Calculated properties

r²SCAN+rVV10 run on ordered BaAs0.5P0.5 (Cm) finished: rms vibrational amplitude of Ba in the a direction at 298 K = 0.110 angstrom, RMS atomic displacement (Ba, b axis, 298 K) = 0.115 angstrom, rms displacement of Ba along c at 298 K = 0.113 angstrom, rms vibrational amplitude of As in the a direction at 298 K = 0.104 angstrom, RMS atomic displacement (As, b axis, 298 K) = 0.113 angstrom, rms displacement of As along c at 298 K = 0.119 angstrom
r2SCAN run on Na3OsH7 (P4_2/mnm) finished: rms displacement of Na along c at 298 K = 0.168 angstrom, √⟨u_⊥c²⟩ of Na at 298 K = 0.147 angstrom, rms displacement of Os along c at 298 K = 0.100 angstrom, √⟨u_⊥c²⟩ of Os at 298 K = 0.095 angstrom, rms displacement of H along c at 298 K = 0.197 angstrom, √⟨u_⊥c²⟩ of H at 298 K = 0.189 angstrom
r²SCAN+U run on PbFe3(PO4)(SO4)(OH)6 (R3m) finished: rms displacement of Pb along c at 298 K = 0.101 angstrom, √⟨u_⊥c²⟩ of Pb at 298 K = 0.180 angstrom, rms displacement of Fe along c at 298 K = 0.085 angstrom, √⟨u_⊥c²⟩ of Fe at 298 K = 0.075 angstrom, rms displacement of H along c at 298 K = 0.166 angstrom, √⟨u_⊥c²⟩ of H at 298 K = 0.137 angstrom
r2SCAN run on ordered TiGe0.5Si1.5 (Pmmn) finished: rms vibrational amplitude of Ti in the a direction at 298 K = 0.058 angstrom, RMS atomic displacement (Ti, b axis, 298 K) = 0.059 angstrom, rms displacement of Ti along c at 298 K = 0.060 angstrom, rms vibrational amplitude of Ge in the a direction at 298 K = 0.063 angstrom, RMS atomic displacement (Ge, b axis, 298 K) = 0.059 angstrom, rms displacement of Ge along c at 298 K = 0.080 angstrom
r2SCAN run on Sr2InNbO6 (P2_1/c) finished: rms vibrational amplitude of Sr in the a direction at 298 K = 0.085 angstrom, RMS atomic displacement (Sr, b axis, 298 K) = 0.089 angstrom, rms displacement of Sr along c at 298 K = 0.085 angstrom, rms vibrational amplitude of In in the a direction at 298 K = 0.060 angstrom, RMS atomic displacement (In, b axis, 298 K) = 0.059 angstrom, rms displacement of In along c at 298 K = 0.059 angstrom
r2SCAN run on NdZnSbO (P4/nmm) finished: rms displacement of O along c at 298 K = 0.099 angstrom, √⟨u_⊥c²⟩ of O at 298 K = 0.082 angstrom
r²SCAN+rVV10 run on CsErS2 (R-3m) finished: rms displacement of Cs along c at 298 K = 0.111 angstrom, √⟨u_⊥c²⟩ of Cs at 298 K = 0.127 angstrom, rms displacement of Er along c at 298 K = 0.089 angstrom, √⟨u_⊥c²⟩ of Er at 298 K = 0.082 angstrom, rms displacement of S along c at 298 K = 0.090 angstrom, √⟨u_⊥c²⟩ of S at 298 K = 0.090 angstrom
r²SCAN+rVV10 run on RbTaCl6 (C2/c) finished: rms vibrational amplitude of Cl in the a direction at 298 K = 0.159 angstrom, RMS atomic displacement (Cl, b axis, 298 K) = 0.163 angstrom, rms displacement of Cl along c at 298 K = 0.159 angstrom
r²SCAN+rVV10 run on KNiPS4 (P4_2/mnm) finished: rms displacement of S along c at 298 K = 0.166 angstrom, √⟨u_⊥c²⟩ of S at 298 K = 0.169 angstrom
r2SCAN run on AgCrHfS4 (Imma) finished: rms vibrational amplitude of Ag in the a direction at 298 K = 0.123 angstrom, RMS atomic displacement (Ag, b axis, 298 K) = 0.113 angstrom, rms displacement of Ag along c at 298 K = 0.125 angstrom, rms vibrational amplitude of Cr in the a direction at 298 K = 0.082 angstrom, RMS atomic displacement (Cr, b axis, 298 K) = 0.087 angstrom, rms displacement of Cr along c at 298 K = 0.086 angstrom
r2SCAN run on MgZr(PO4)2·4H2O (P-1) finished: rms vibrational amplitude of Mg in the a direction at 298 K = 0.098 angstrom, RMS atomic displacement (Mg, b axis, 298 K) = 0.102 angstrom, rms displacement of Mg along c at 298 K = 0.088 angstrom, rms vibrational amplitude of Zr in the a direction at 298 K = 0.071 angstrom, RMS atomic displacement (Zr, b axis, 298 K) = 0.076 angstrom, rms displacement of Zr along c at 298 K = 0.076 angstrom
r2SCAN run on Ba2YF7 (P2_1/c) finished: rms vibrational amplitude of Ba in the a direction at 298 K = 0.100 angstrom, RMS atomic displacement (Ba, b axis, 298 K) = 0.089 angstrom, rms displacement of Ba along c at 298 K = 0.087 angstrom, rms vibrational amplitude of Y in the a direction at 298 K = 0.087 angstrom, RMS atomic displacement (Y, b axis, 298 K) = 0.082 angstrom, rms displacement of Y along c at 298 K = 0.083 angstrom